Crystal & Space group & Theory & Result \\
\hline
CaAgCl3 & C2/m & HSE06 & theoretical smallest direct band-gap energy Eg,dir 4.70 eV; theoretical E_gap with SO coupling 4.64 eV \\
HfTiPd2 & P21/m & r2SCAN & heat of formation -0.6 eV/atom \\
ordered Sr₀.₅Ca₀.₅Mg & P4/mmm, tetragonal & r2SCAN & principal EFG component Vzz at the Sr site -1.18 ×10²¹ V/m²; Sr quadrupolar asymmetry parameter ηQ 0.03; Sr quadrupolar coupling constant CQ (absolute value) 8.73 MHz; maximum strontium nuclear quadrupole resonance (NQR) frequency 1.46 MHz; principal EFG component Vzz at the Ca site 0.57 ×10²¹ V/m²; Ca quadrupolar asymmetry parameter ηQ 0.01 \\
BaAg₂BiP & P4/nmm, tetragonal & r²SCAN+rVV10 & optical reflectivity R at 450 nm 44 %; optical reflectivity R at 550 nm 36 %; optical reflectivity R at 633 nm 31 %; optical reflectivity R at 650 nm 31 % \\
ScGe2TaO8 & I-4m2 & r2SCAN & shear modulus of elasticity 94.5 GPa; elastic modulus 248 GPa; Poisson coefficient 0.31; crystallographic density Dx 6.18 g/cm³; B 219 GPa; universal anisotropy 0.97 \\
Ca2AlNbO6 & P21/c & r2SCAN & Al quadrupolar coupling constant CQ (absolute value) 0.538 MHz; maximum aluminum nuclear quadrupole resonance (NQR) frequency 0.151 MHz; principal EFG component Vzz at the Nb site -0.95 ×10²¹ V/m²; Nb quadrupolar asymmetry parameter ηQ 0.88; Nb quadrupolar coupling constant CQ (absolute value) 7.32 MHz; maximum niobium nuclear quadrupole resonance (NQR) frequency 1.14 MHz \\
Ta10Ga6C & P-31m & r2SCAN & Im ε_inter at ħω = 3 eV 16; Im ε_inter at ħω = 5 eV 11 \\
Y₅Rh₄Cu & P4/mmm, tetragonal & r2SCAN & volume-normalised absorption cross-section of a small spherical particle in water over 400–700 nm 25 μm²/μm³; volume-normalised absorption cross-section of a small spherical particle in water over 700–1350 nm 5.8 μm²/μm³ \\